Calculated properties

Task: estimate the SG4 result for Ga₄NAs₃ (Cm).
Answer: density of states within about 0.4 eV of the Fermi energy 0.080 states/eV per atom

Q: What does M05-2X give for CdHgZn₂Se₄ (Amm2)?
A: The theoretical lowest direct bandgap is 3.758 eV.

Task: estimate the MGGAC result for Au₃CuAg₂ (C2/m) (under uniaxial strain of -1.5% in the [010] direction).
Answer: density of states within about 0.2 eV of the Fermi energy 0.248 states/eV per atom

Task: estimate the hybrid DFT (HSE06) result for Cd₂ZnTe₃ (P3m1).
Answer: theoretical lowest direct bandgap 1.542 eV

Task: estimate the r2SCAN+D3(BJ) result for Cs₂N₃I (P4/mbm) (remark: doubtful).
Answer: direction-averaged hole mass m_h (harmonic mean) 4.424 m_e

Task: estimate the DFT (r2SCAN) result for HfVSi (P4/nmm).
Answer: theoretical density 9.001 g/cc, mean distance to the closest neighbouring atom 2.592 Å, cell parameter a 3.645 Å, c 7.150 Å and average distance from the Hf site to its 5 nearest neighbors 2.724 Å
In experiments on it, a = 3.662, c = 7.135 Å (PbFCl type).

Q: What does TASK give for BaSrBi₂S₅ (Cm) (under +1.2% shear between [100] and [010])?
A: The theoretical band gap E_g is 2.14 eV.

Q: What does rev-vdW-DF2 give for CaCuO₂ (P4/mmm) (under uniaxial strain of +2% in the [100] direction)?
A: The theoretical band gap E_g is 0.00 eV.
In the lab, unstrained CaCuO2 (P4/mmm) shows a band gap of 1.5 eV.

Q: What does PET-OMat-S (machine-learned potential) give for Cu2MnSiS3Te (Cm) (remark: not the ground state)?
A: The G_H is 27.47 GPa, the modulus of elasticity (Hill average) is 72.46 GPa, the Voigt-Reuss-Hill Poisson ratio ν_VRH is 0.319, the longitudinal wave speed c_L in a polycrystal is 4.843 km/s, the shear sound speed (polycrystalline) is 2.497 km/s and the θ_D from the mean sound velocity is 304.4 K.

Q: What does optB88-vdW give for Sr₄Po₃S (Pm3̄m)?
A: The direction-averaged hole mass m_h (harmonic mean) is 0.293 m_e, the G_H is 21.85 GPa, the modulus of elasticity (Hill average) is 54.10 GPa, the highest Γ-point phonon frequency of the simulation cell is 136.7 cm^-1, the Voigt-Reuss-Hill Poisson ratio ν_VRH is 0.238 and the longitudinal wave speed c_L in a polycrystal is 3.359 km/s.

Q: What does DFT (r2SCAN) give for Cu₂HgGeSe₂Te₂ (Fmm2) (+1.6% equibiaxial strain in (010))?
A: The cell parameter a is 8.614 Å, the cell length b is 8.417 Å, the c is 11.68 Å, the theoretical density is 6.383 g/cc, the mean distance to the closest neighbouring atom is 2.521 Å and the minimum first-shell distance around Te is 2.576 Å.

Task: estimate the DFT-PBEsol result for SnSiO₄ (Cmmm) (under +4.5% shear between [001] and [010]).
Answer: lowest ω_opt(Γ) (< 0 if imaginary) 134.6 cm^-1, lattice thermal conductivity (κ_xx + κ_yy + κ_zz)/3 at 300 K 25.11 W m⁻¹ K⁻¹ and mean κ_lat of the monoisotopic crystal at T = 300 K 26.04 W m⁻¹ K⁻¹